Substitutional platinum on the copper site (site 1 of 3) in AuCu6Sn5 (#187) (1 in 18) was studied in GGA-PBEsol (remark: doubtful), where its substitution energy equals -1.15 eV. Substitutional germanium on the aluminum site (site 2 of 3) in ordered In0.2Ga0.2Al0.6P (#1) (1 in 12) was studied in r²SCAN (remark: doubtful), where its substitution energy equals 2.38 eV. Ni substituting for Cu in AuCu2InSn4 (P-3m1) (1 in 8) was studied in SCAN (remark: doubtful: it includes the strain energy of another functional's geometry), where its substitution energy equals -0.52 eV. Within rev-vdW-DF2, substitutional sulfur on the nitrogen site (next to 4 Sc and 1 Y) in YSc2N3 (#63) (1 in 18) (remark: doubtful: it includes the strain energy of another functional's geometry) is found to have a substitution energy of 0.92 eV. Within LDA, substitutional manganese on the magnesium site in Mg2C (magnesium methanide) (#225) (1 in 32) (remark: doubtful: it includes the strain energy of another functional's geometry) is found to have a substitution energy of 1.62 eV. Substitutional palladium on the platinum site in BaPtP2 (#10) (1 in 8) was studied in HSE, where its substitution energy equals 0.49 eV. Within r²SCAN+rVV10, substitutional vanadium on the gold site in purple gold (AuAl2) (1 in 8) (remark: doubtful: it includes the strain energy of another functional's geometry) is found to have a substitution energy of 3.23 eV. Substitutional copper on the platinum site in CaPt2O4 (#131) (1 in 8) was studied in r²SCAN+rVV10, where its substitution energy equals 0.05 eV.